Relaxed structures from a DFT study of C on Si's site near the interface of nitrided SiO2 on 4H-SiC(11-20)

They can include metastable forms and reference structures, such as a clean host or a free molecule. Learned potentials proposed many of the starting structures, and made any amorphous part.

A periodic cell (C69H4N12O60Si106, charge -1, net moment 1 μB), relaxed in r2SCAN:
251
Lattice="10.6618 0 0 0 10.0772 0 0.2082 1.0451 27.3764" pbc="T T T"
Si 2.627 0.178 0.6
C 2.715 2.139 0.56
Si 0.94 2.89 0.633
Si 8.006 0.408 0.726
Si 9.946 5.395 0.682
Si 6.189 7.825 0.712
C 6.292 9.698 0.698
Si 6.259 2.862 0.78
N 0.871 4.653 0.848
Si 4.58 5.296 0.78
Si 0.928 7.85 0.77
N 0.996 9.614 0.843
N 7.845 2.159 0.898
N 6.204 4.615 0.893
N 4.615 7.048 0.904
N 10.002 7.146 0.893
C 0.031 2.136 2.123
C 8.926 4.676 2.117
C 7.196 7.18 2.148
C 3.608 9.668 2.126
Si 0.065 0.247 2.167
Si 5.365 0.272 2.199
C 5.338 2.155 2.239
Si 3.574 2.754 2.204
Si 8.902 2.786 2.17
C 3.575 4.651 2.218
Si 1.812 5.282 2.204
Si 7.156 5.293 2.197
C 1.866 7.163 2.216
Si 3.637 7.762 2.21
Si 8.971 7.808 2.179
C 8.952 9.709 2.15
Si 2.706 0.227 3.715
Si 8.057 0.257 3.729
C 2.683 2.127 3.722
C 8.053 2.16 3.738
Si 0.908 2.762 3.717
C 0.926 4.655 3.742
Si 9.813 5.292 3.725
C 9.821 7.193 3.743
Si 6.288 7.808 3.734
C 0.926 9.696 3.732
C 6.273 9.7 3.723
Si 6.26 2.776 3.761
C 6.276 4.67 3.753
Si 4.486 5.284 3.764
C 4.507 7.185 3.764
Si 0.948 7.803 3.756
Si 0.046 0.249 5.279
Si 5.377 0.247 5.273
C 5.369 2.143 5.279
C 10.7 2.144 5.26
Si 3.588 2.759 5.277
Si 8.927 2.77 5.282
C 3.595 4.65 5.286
C 8.929 4.66 5.264
Si 1.819 5.285 5.285
Si 7.154 5.292 5.29
C 1.832 7.181 5.286
C 7.164 7.186 5.271
Si 3.609 7.807 5.296
Si 8.94 7.809 5.283
C 3.599 9.695 5.265
C 8.929 9.698 5.264
C 2.704 2.141 6.814
C 8.033 2.144 6.811
Si 0.93 2.77 6.805
Si 6.256 2.767 6.821
C 0.937 4.661 6.817
C 6.264 4.657 6.819
Si 4.485 5.286 6.83
Si 9.824 5.29 6.812
C 4.489 7.183 6.83
C 9.83 7.181 6.808
Si 0.941 7.809 6.829
Si 6.267 7.807 6.816
C 0.932 9.694 6.813
C 6.25 9.695 6.809
Si 2.702 10.324 6.826
Si 8.032 10.325 6.807
C 5.364 2.143 8.345
C 10.7 2.143 8.319
C 8.934 4.654 8.342
C 7.168 7.178 8.334
Si 8.944 7.802 8.347
C 8.926 9.688 8.321
Si 3.59 2.763 8.368
Si 8.927 2.766 8.352
C 3.596 4.656 8.359
Si 1.819 5.293 8.37
Si 7.161 5.287 8.356
C 1.821 7.205 8.373
Si 3.602 7.808 8.381
C 3.563 9.697 8.383
Si 5.358 10.324 8.36
Si 10.692 10.333 8.357
C 2.705 2.136 9.91
C 8.025 2.137 9.873
Si 0.918 2.73 9.877
Si 6.259 2.764 9.882
C 0.935 4.625 9.889
C 6.277 4.655 9.889
Si 4.501 5.279 9.898
Si 9.831 5.271 9.89
C 4.519 7.173 9.899
C 9.846 7.163 9.866
Si 0.933 7.84 9.936
Si 6.298 7.802 9.882
C 6.277 9.686 9.865
Si 8.061 10.325 9.866
C 0.81 9.773 9.993
Si 2.662 10.323 9.968
C 10.483 10.465 11.007
C 10.659 1.92 11.325
C 9.116 9.773 11.341
C 5.39 2.135 11.409
Si 8.924 2.711 11.423
C 3.626 4.638 11.427
C 8.947 4.611 11.423
Si 1.835 5.25 11.425
Si 7.183 5.285 11.425
C 1.854 7.167 11.422
C 7.233 7.199 11.395
Si 9.043 7.836 11.412
Si 5.407 10.307 11.41
Si 3.595 2.74 11.46
Si 3.635 7.785 11.451
C 3.616 9.675 11.469
C 0.936 4.52 12.93
Si 9.875 5.247 12.935
C 9.93 7.138 12.938
C 6.381 9.677 12.909
C 2.691 2.078 13.028
C 8.05 2.111 13.013
Si 0.886 2.559 12.953
Si 6.28 2.748 12.962
C 6.294 4.642 12.997
Si 4.505 5.26 12.985
C 4.596 7.143 12.996
Si 1.037 7.799 13.025
Si 6.362 7.784 12.956
Si 8.185 10.289 12.957
Si 2.723 10.26 13.067
C 1.099 9.563 13.34
N 5.267 2.106 14.241
N 2.081 6.985 14.219
N 10.594 1.949 14.313
N 3.531 4.555 14.293
N 7.354 7.113 14.259
N 9.046 9.541 14.316
Si 3.672 2.809 14.444
Si 1.909 5.273 14.374
Si 7.268 5.357 14.447
Si 8.975 7.79 14.405
Si 5.448 10.419 14.357
Si 9.029 2.728 14.512
C 9.018 4.636 14.526
Si 3.629 7.763 14.47
C 3.786 9.631 14.499
Si 10.663 10.256 14.572
H 3.275 9.99 15.402
O 6.468 10.136 15.577
O 0.935 5.074 15.699
O 9.68 7.076 15.722
H 8.43 2.242 15.775
O 6.483 4.92 15.799
Si 10.008 5.464 15.883
O 4.223 7.244 15.902
O 3.177 2.467 15.984
O 0.336 9.916 16.184
O 4.168 4.642 17.119
Si 5.749 5.019 17.213
Si 6.448 9.99 17.15
Si 3.349 3.276 17.389
O 9.569 5.042 17.395
Si 4.662 7.566 17.414
O 5.181 9.087 17.582
O 7.816 9.309 17.619
O 6.436 1.365 17.814
O 5.844 6.523 17.793
Si 0.502 9.97 17.78
O 1.91 3.534 18.056
O 0.341 1.43 18.236
O 6.42 3.963 18.234
O 1.952 9.459 18.306
O 4.229 2.468 18.501
O 3.438 7.348 18.452
Si 5.835 2.537 18.711
O 10.096 9.116 18.681
Si 0.954 2.67 19.032
Si 9.892 5.042 18.971
Si 8.532 9.273 19.055
O 0.444 6.077 19.3
Si 2.762 8.514 19.338
O 10.358 3.58 19.478
O 8.63 5.507 19.892
O 7.861 8.034 19.851
O 8.263 10.591 19.972
O 3.971 9.313 20.06
O 6.294 2.328 20.237
O 1.847 2.194 20.293
O 1.818 7.905 20.515
Si 0.671 6.799 20.733
Si 8.439 6.86 20.78
Si 7.199 1.209 20.976
O 9.908 7.402 21.24
Si 4.566 9.773 21.481
O 6.147 10.152 21.488
Si 2.362 1.842 21.759
O 3.741 1.024 21.864
O 1.036 5.708 21.888
O 7.479 6.603 22.048
O 8.051 1.965 22.135
O 1.172 0.992 22.476
O 4.304 8.572 22.535
O 2.67 3.169 22.642
O 9.673 4.125 22.644
Si 8.325 3.279 23.045
O 6.992 4.21 22.963
Si 0.178 5.162 23.152
Si 6.84 5.79 23.305
O 5.304 6.303 23.566
Si 4.94 7.881 23.843
O 10.178 6.372 23.967
O 6.393 8.532 24.055
Si 1.024 10.851 24.07
Si 2.314 3.399 24.2
O 1.198 4.548 24.237
O 10.137 10.717 24.441
O 1.918 9.597 24.517
O 8.598 2.793 24.575
O 7.691 5.983 24.68
O 1.643 2.067 24.828
O 8.885 8.264 25.046
O 7.561 10.528 25.005
O 3.597 3.759 25.093
Si 9.1 6.664 25.114
O 4.008 8.227 25.136
Si 8.897 1.335 25.194
Si 7.43 8.94 25.197
Si 2.85 9.18 25.77
Si 4.037 4.003 26.624
O 9.541 6.129 26.575
O 6.902 8.409 26.621
O 3.391 10.499 26.612
O 9.165 1.316 26.78
O 5.59 3.484 26.825
H 0.411 3.629 26.77
O 4.106 5.632 26.844
O 1.881 8.377 26.788
H 5.961 11.089 27.184

A periodic cell (C69H4N12O60Si106, charge +1, net moment 1 μB), relaxed in r2SCAN:
251
Lattice="10.6618 0 0 0 10.0772 0 0.2082 1.0451 27.3764" pbc="T T T"
Si 2.629 0.182 0.592
C 2.72 2.142 0.559
Si 0.946 2.893 0.624
Si 8.01 0.41 0.716
Si 9.948 5.398 0.672
Si 6.191 7.828 0.703
C 6.295 9.701 0.697
Si 6.264 2.866 0.771
N 0.873 4.655 0.85
Si 4.583 5.3 0.77
Si 0.929 7.854 0.766
N 7.848 2.162 0.902
N 6.207 4.618 0.893
N 4.618 7.051 0.908
N 10.004 7.148 0.897
N 1 9.617 0.853
C 0.036 2.14 2.125
C 8.93 4.68 2.118
C 7.198 7.185 2.15
C 3.611 9.672 2.129
Si 0.067 0.252 2.163
Si 5.368 0.277 2.191
C 5.342 2.159 2.238
Si 3.578 2.757 2.192
Si 8.907 2.79 2.162
C 3.578 4.654 2.216
Si 1.816 5.286 2.195
Si 7.16 5.298 2.187
C 1.867 7.167 2.221
Si 3.638 7.766 2.203
Si 8.972 7.811 2.171
C 8.955 9.712 2.153
Si 2.712 0.232 3.706
Si 8.06 0.261 3.72
C 2.688 2.131 3.722
C 8.057 2.162 3.741
Si 0.914 2.765 3.706
Si 6.265 2.78 3.75
C 0.929 4.658 3.744
Si 9.816 5.295 3.713
C 9.823 7.195 3.744
Si 0.95 7.805 3.749
Si 6.29 7.811 3.723
C 0.931 9.698 3.743
C 6.277 9.703 3.726
C 6.279 4.673 3.753
Si 4.489 5.287 3.752
C 4.51 7.188 3.766
Si 0.048 0.255 5.272
Si 5.381 0.251 5.262
C 0.044 2.147 5.265
C 5.374 2.146 5.281
Si 3.595 2.764 5.262
Si 8.932 2.774 5.271
C 3.599 4.654 5.286
C 8.933 4.662 5.266
Si 1.823 5.288 5.274
Si 7.157 5.295 5.278
C 1.835 7.184 5.292
C 7.166 7.19 5.273
Si 3.613 7.809 5.286
Si 8.941 7.81 5.271
C 3.603 9.698 5.27
C 8.934 9.7 5.27
C 2.711 2.146 6.815
C 8.039 2.145 6.815
Si 0.94 2.776 6.79
Si 6.261 2.773 6.808
C 0.94 4.664 6.82
C 6.267 4.661 6.82
Si 4.489 5.29 6.817
Si 9.827 5.291 6.798
C 4.491 7.188 6.834
C 9.833 7.183 6.81
Si 0.945 7.803 6.821
Si 6.269 7.808 6.804
C 0.944 9.693 6.837
C 6.255 9.697 6.814
Si 2.717 10.331 6.816
Si 8.032 10.329 6.791
C 5.373 2.147 8.347
C 10.705 2.144 8.325
Si 3.602 2.773 8.349
Si 8.928 2.776 8.34
C 8.936 4.655 8.343
Si 7.161 5.289 8.345
C 7.171 7.181 8.336
Si 8.943 7.793 8.333
C 8.933 9.688 8.331
Si 10.68 10.348 8.324
C 3.602 4.663 8.36
Si 1.823 5.289 8.36
C 1.823 7.208 8.382
Si 3.609 7.809 8.374
C 3.57 9.7 8.393
Si 5.371 10.332 8.351
Si 8.055 10.344 9.838
C 2.72 2.148 9.907
C 8.03 2.14 9.879
Si 0.943 2.728 9.861
Si 6.257 2.774 9.876
C 0.933 4.617 9.895
C 6.281 4.661 9.892
Si 4.505 5.285 9.889
Si 9.828 5.259 9.881
C 4.524 7.181 9.903
C 9.844 7.153 9.864
Si 0.922 7.817 9.924
Si 6.305 7.798 9.877
C 6.295 9.687 9.88
Si 2.685 10.349 9.951
C 0.802 9.781 10.06
C 10.498 10.459 11.026
C 10.655 1.877 11.316
C 5.392 2.143 11.412
Si 8.902 2.711 11.439
Si 3.604 2.76 11.449
C 8.95 4.604 11.427
C 3.628 4.65 11.427
Si 1.838 5.243 11.417
Si 7.18 5.282 11.426
C 1.855 7.172 11.419
C 7.238 7.203 11.4
Si 3.646 7.784 11.447
Si 9.045 7.813 11.396
C 9.177 9.784 11.364
Si 5.418 10.32 11.408
C 3.615 9.682 11.461
C 0.93 4.528 12.932
Si 9.86 5.243 12.943
C 9.922 7.144 12.936
C 6.377 9.683 12.912
C 2.683 2.096 13.02
C 8.038 2.125 13.028
Si 0.894 2.595 12.974
Si 6.264 2.762 12.969
C 6.29 4.651 13.002
Si 4.504 5.268 12.986
C 4.592 7.152 12.999
Si 1.036 7.725 13.014
Si 6.363 7.786 12.96
Si 2.768 10.304 13.035
Si 8.166 10.319 12.975
C 1.135 9.539 13.412
N 5.249 2.107 14.238
N 2.071 6.997 14.227
N 10.582 1.947 14.293
N 3.522 4.568 14.29
N 7.353 7.119 14.262
N 9.056 9.55 14.3
Si 1.905 5.274 14.396
Si 8.966 7.786 14.417
Si 5.436 10.427 14.366
Si 3.665 2.826 14.468
Si 9.012 2.75 14.527
C 9.015 4.648 14.536
Si 7.256 5.361 14.466
Si 3.636 7.76 14.482
C 3.742 9.635 14.494
Si 10.622 10.288 14.652
H 3.259 10 15.411
O 6.441 10.102 15.573
O 0.928 5.078 15.702
O 9.693 7.087 15.717
H 8.442 2.235 15.789
O 6.47 4.915 15.802
Si 10.002 5.471 15.913
O 4.22 7.255 15.903
O 3.154 2.475 15.984
O 0.365 9.9 16.188
O 4.161 4.637 17.106
Si 5.741 5.014 17.23
Si 6.436 9.986 17.164
Si 3.338 3.279 17.41
O 9.551 5.047 17.402
Si 4.654 7.564 17.433
O 5.163 9.089 17.578
O 7.81 9.311 17.611
O 6.422 1.382 17.771
O 5.843 6.524 17.783
Si 0.513 9.963 17.817
O 1.896 3.538 18.056
O 0.351 1.434 18.204
O 6.413 3.958 18.238
O 1.961 9.445 18.308
O 3.421 7.333 18.445
O 4.223 2.462 18.498
Si 5.831 2.528 18.718
O 10.085 9.108 18.665
Si 0.944 2.668 19.041
Si 9.874 5.035 18.993
Si 8.521 9.262 19.061
O 0.43 6.066 19.303
Si 2.762 8.496 19.358
O 10.333 3.561 19.462
O 7.851 8.016 19.834
O 8.609 5.497 19.897
O 8.257 10.584 19.963
O 3.984 9.28 20.062
O 6.292 2.304 20.23
O 1.836 2.18 20.287
O 1.802 7.896 20.515
Si 0.657 6.788 20.744
Si 8.422 6.853 20.789
Si 7.2 1.194 20.988
O 9.894 7.398 21.233
Si 4.568 9.758 21.489
O 6.15 10.132 21.488
O 3.744 1.018 21.834
Si 2.362 1.831 21.758
O 1.027 5.695 21.886
O 8.05 1.957 22.136
O 7.462 6.602 22.052
O 1.177 0.976 22.472
O 4.295 8.568 22.547
O 2.669 3.16 22.634
O 9.671 4.114 22.639
Si 8.322 3.273 23.048
O 6.99 4.203 22.96
Si 10.836 5.148 23.156
Si 6.83 5.78 23.311
O 5.297 6.295 23.575
Si 4.938 7.873 23.851
O 10.175 6.362 23.965
O 6.392 8.527 24.056
Si 1.026 10.841 24.068
Si 2.315 3.39 24.194
O 1.197 4.536 24.238
O 10.139 10.71 24.44
O 1.919 9.587 24.519
O 8.597 2.788 24.577
O 7.687 5.975 24.683
O 1.65 2.057 24.824
O 8.886 8.257 25.046
O 7.562 10.524 25.015
O 3.599 3.754 25.087
Si 9.096 6.657 25.109
O 4.014 8.222 25.15
Si 8.901 1.33 25.191
Si 7.432 8.934 25.192
Si 2.854 9.175 25.768
Si 4.041 4.005 26.612
O 9.539 6.126 26.576
O 6.907 8.404 26.622
O 3.392 10.496 26.618
O 9.174 1.316 26.781
O 5.593 3.485 26.824
H 0.407 3.627 26.769
O 4.107 5.632 26.842
O 1.887 8.376 26.797
H 5.965 11.092 27.181

A periodic cell (C69H4N12O60Si106, charge +2), relaxed in r2SCAN:
251
Lattice="10.6618 0 0 0 10.0772 0 0.2082 1.0451 27.3764" pbc="T T T"
Si 2.634 0.185 0.583
C 2.725 2.144 0.557
Si 0.95 2.893 0.618
Si 8.015 0.413 0.709
Si 9.948 5.401 0.663
Si 6.195 7.83 0.697
C 6.3 9.704 0.694
Si 6.268 2.869 0.764
Si 4.586 5.304 0.763
Si 0.932 7.855 0.761
N 7.852 2.163 0.903
N 6.209 4.62 0.894
N 0.873 4.654 0.853
N 4.623 7.053 0.91
N 10.008 7.149 0.897
N 1.005 9.617 0.856
C 0.041 2.142 2.126
C 8.935 4.681 2.118
C 7.201 7.187 2.15
C 3.614 9.673 2.129
Si 0.07 0.255 2.158
Si 5.373 0.279 2.185
C 5.348 2.161 2.237
Si 3.581 2.759 2.186
Si 8.91 2.793 2.159
C 3.582 4.655 2.216
Si 1.819 5.29 2.189
Si 7.163 5.302 2.183
C 1.87 7.168 2.221
Si 3.643 7.768 2.199
Si 8.976 7.813 2.167
C 8.958 9.714 2.152
Si 2.717 0.234 3.701
Si 8.064 0.263 3.715
C 2.694 2.132 3.721
C 8.062 2.164 3.741
Si 0.919 2.768 3.703
Si 6.268 2.783 3.747
C 0.934 4.658 3.745
Si 4.492 5.291 3.748
Si 9.819 5.298 3.708
C 9.827 7.197 3.744
Si 0.955 7.806 3.747
Si 6.295 7.812 3.72
C 0.936 9.699 3.744
C 6.281 9.704 3.725
C 6.284 4.675 3.754
C 4.513 7.19 3.766
Si 0.051 0.257 5.269
Si 5.386 0.254 5.257
C 0.048 2.148 5.266
C 5.379 2.147 5.28
Si 3.599 2.768 5.259
Si 8.935 2.779 5.27
C 3.604 4.656 5.287
C 8.938 4.665 5.266
Si 1.828 5.29 5.271
Si 7.161 5.298 5.276
C 1.839 7.186 5.292
C 7.17 7.192 5.273
Si 3.618 7.811 5.284
Si 8.945 7.811 5.269
C 3.607 9.7 5.27
C 8.938 9.701 5.271
C 2.716 2.148 6.814
C 8.043 2.148 6.816
Si 0.946 2.781 6.789
Si 6.265 2.777 6.807
C 0.944 4.666 6.822
C 6.271 4.664 6.821
Si 4.493 5.294 6.815
Si 9.83 5.294 6.797
C 4.495 7.191 6.834
C 9.836 7.186 6.811
Si 0.949 7.804 6.82
Si 6.273 7.809 6.803
C 0.949 9.694 6.839
C 6.258 9.699 6.814
Si 2.721 10.335 6.811
Si 8.035 10.333 6.787
C 10.708 2.146 8.326
C 5.377 2.151 8.347
Si 3.606 2.779 8.347
Si 8.931 2.781 8.34
C 8.94 4.659 8.344
Si 7.164 5.292 8.344
C 7.173 7.184 8.337
Si 8.946 7.794 8.332
C 8.937 9.691 8.333
Si 5.375 10.336 8.347
Si 10.681 10.352 8.319
C 3.605 4.667 8.36
Si 1.827 5.293 8.359
C 1.826 7.211 8.384
Si 3.613 7.811 8.372
C 3.574 9.703 8.392
Si 8.058 10.348 9.835
C 8.034 2.143 9.88
C 2.722 2.153 9.904
Si 0.946 2.734 9.862
Si 6.26 2.779 9.875
C 0.935 4.621 9.896
C 6.284 4.665 9.893
Si 4.508 5.29 9.888
Si 9.829 5.263 9.882
C 4.527 7.185 9.904
C 9.846 7.158 9.865
Si 0.924 7.819 9.924
Si 6.308 7.8 9.876
C 6.299 9.691 9.879
Si 2.686 10.356 9.94
C 0.807 9.783 10.07
C 10.505 10.46 11.039
C 10.658 1.883 11.322
C 5.394 2.148 11.411
Si 8.904 2.717 11.441
Si 3.609 2.771 11.442
C 8.951 4.609 11.429
C 3.63 4.657 11.426
Si 1.84 5.245 11.418
Si 7.179 5.286 11.428
C 1.858 7.175 11.42
C 7.238 7.208 11.403
Si 3.65 7.783 11.447
Si 9.043 7.817 11.396
C 9.175 9.786 11.367
Si 5.424 10.327 11.402
C 3.619 9.685 11.454
C 0.928 4.533 12.933
Si 9.857 5.247 12.948
C 9.923 7.153 12.938
C 6.37 9.687 12.913
C 2.682 2.112 13.013
C 8.038 2.129 13.03
Si 0.89 2.607 12.972
Si 6.265 2.768 12.968
C 6.29 4.655 13.004
Si 4.504 5.271 12.988
C 4.591 7.156 13.003
Si 1.042 7.709 13.013
Si 6.365 7.788 12.965
Si 2.764 10.336 12.992
Si 8.166 10.326 12.974
C 1.169 9.536 13.454
N 5.244 2.108 14.236
N 2.066 6.993 14.23
N 10.586 1.95 14.295
N 3.518 4.573 14.289
N 7.358 7.123 14.263
N 9.073 9.556 14.296
Si 1.898 5.266 14.405
Si 8.97 7.787 14.427
Si 5.421 10.437 14.355
Si 3.663 2.834 14.475
Si 9.01 2.756 14.533
C 9.014 4.652 14.539
Si 7.253 5.364 14.474
Si 3.629 7.749 14.488
C 3.687 9.63 14.491
Si 10.621 10.305 14.686
H 3.229 9.996 15.42
O 6.384 10.053 15.572
O 0.924 5.073 15.706
O 9.7 7.088 15.72
H 8.443 2.23 15.792
O 6.46 4.918 15.8
Si 9.999 5.47 15.926
O 4.221 7.275 15.909
O 3.146 2.474 15.98
O 0.371 9.898 16.2
O 4.153 4.633 17.098
Si 5.733 5.01 17.235
Si 6.419 9.977 17.174
Si 3.33 3.276 17.415
O 9.541 5.042 17.406
Si 4.644 7.561 17.452
O 5.149 9.086 17.605
O 7.802 9.309 17.602
O 6.411 1.388 17.738
O 5.835 6.52 17.785
Si 0.512 9.958 17.841
O 1.884 3.533 18.05
O 0.342 1.429 18.21
O 6.408 3.952 18.235
O 1.961 9.44 18.318
O 3.405 7.321 18.45
O 4.218 2.455 18.493
Si 5.827 2.52 18.712
O 10.075 9.095 18.66
Si 0.938 2.665 19.047
Si 9.864 5.03 19.002
Si 8.51 9.251 19.058
O 0.418 6.064 19.302
Si 2.755 8.485 19.373
O 10.326 3.556 19.464
O 7.839 8.003 19.823
O 8.595 5.488 19.899
O 8.249 10.574 19.955
O 3.982 9.263 20.07
O 6.288 2.285 20.219
O 1.839 2.178 20.284
O 1.788 7.892 20.523
Si 0.644 6.782 20.747
Si 8.408 6.846 20.79
Si 7.196 1.182 20.988
O 9.88 7.392 21.233
Si 4.567 9.75 21.495
O 6.15 10.12 21.489
O 3.747 1.015 21.829
Si 2.366 1.827 21.757
O 1.018 5.686 21.882
O 8.046 1.95 22.131
O 7.449 6.598 22.052
O 1.18 0.972 22.469
O 2.671 3.157 22.63
O 9.665 4.106 22.635
O 4.289 8.564 22.556
Si 8.317 3.267 23.045
O 6.984 4.195 22.961
Si 10.831 5.137 23.153
Si 6.824 5.771 23.312
O 5.292 6.288 23.584
Si 4.938 7.866 23.855
O 10.174 6.353 23.964
O 6.392 8.521 24.057
Si 1.03 10.837 24.064
Si 2.315 3.385 24.188
O 1.192 4.527 24.237
O 10.144 10.704 24.44
O 1.921 9.582 24.518
O 8.595 2.782 24.575
O 7.683 5.969 24.684
O 1.657 2.05 24.824
O 8.89 8.251 25.047
O 7.565 10.519 25.024
O 3.598 3.754 25.084
Si 9.094 6.651 25.102
Si 8.904 1.325 25.186
O 4.02 8.216 25.159
Si 7.436 8.928 25.189
Si 2.858 9.172 25.763
Si 4.045 4.007 26.602
O 9.538 6.122 26.575
O 6.913 8.398 26.624
O 3.396 10.493 26.619
O 9.182 1.319 26.78
O 5.596 3.487 26.823
H 0.409 3.625 26.767
O 4.107 5.634 26.842
O 1.892 8.375 26.798
H 5.974 11.093 27.175
